Crystal & Space group & Method & Direct absorption at 589 nm [per μm] & Efficiency of an ideal solar cell 0.5 μm thick by direct absorption [%] \\
\hline
NaCu3TiSe4 & P-43m & r²SCAN shifted to the HSE06 gap & 0.00 & 5.1 \\
Zn4OS3 & P-43m & r²SCAN shifted to the HSE06 gap & 0.00 & 15.8 \\
InBiSrBaO$_6$ & F$\bar{4}$3m & r²SCAN shifted to the HSE06 gap & 5.4 & 15.7 \\
InRhTiMg & F$\bar{4}$3m & r²SCAN shifted to the HSE06 gap & 92 & 11.3 \\